Q: What does r2SCAN, averaged at 300 K, over all directions give for MgGa<sub>2</sub>SiN<sub>4</sub> (#121)?
A: The average hole effective mass is 1.24 mₑ.

Q: What does r²SCAN give for the neutral point defect V<sub>Te</sub> in ZnInAsTe (#160)?
A: The vacancy-induced change in total magnetic moment is 0.00 μ_B.